| Formula | Method | Remark | Log10 of the forward rate constant in s⁻¹ (200 °C) | Log10 of the forward rate constant in s⁻¹ (300 °C) | Log10 of the forward rate constant in s⁻¹ (400 °C) | Log10 of the backward rate constant in s⁻¹ (300 °C, per site at unit coverages) | Log10 of the reaction probability per collision from the gas (300 °C) |
|---|---|---|---|---|---|---|---|
| AlH(CH₃)Cl* dissociation into AlHCl* and CH₃* on the Al/Co-terminated CoAl(110) surface | harmonic transition-state theory on RPBE//rev-vdW-DF2 | no saddle, as the path falls straight to the products | 8.7 | 9.3 | 9.7 | 8.5 | 0.0 |